Computed values

When the neutral palladium self-interstitial (Pdᵢ) in triclinic Bi2 Pd5 (P-1, no. 2) (28-atom simulation cell, Bi-rich chemical potentials) is calculated with PBEsol, the defect formation energy is 1.3 eV.
When a neutral interstitial xenon atom (Xeᵢ) in hexagonal Sn1 Yb2 (P6₃/mmc, no. 194) (36-atom simulation cell, Sn-rich chemical potentials) is calculated with r²SCAN, the defect formation energy is 4.6 eV.
When a neutral vacancy on the aluminum sublattice (VAl) (site 1 of 3) in tetragonal Al6 As5 P1 (P-4m2, no. 115) (48-atom cell, chemical potentials of the pure elements) is calculated with PBEsol (remark: doubtful: the cells may differ in a second way, such as a distortion that only some of them made, so their differences needn't come from the stated change), the defect formation energy is 4.4 eV.
When a neutral hafnium antisite on the lanthanum site (HfLa) in rhombohedral Hf1 La1 P2 (R-3m, no. 166) (28-atom cell, chemical potentials of the pure elements) is calculated with HSE06 (remark: doubtful: it includes the strain energy of another functional's geometry), the defect formation energy is 1.9 eV.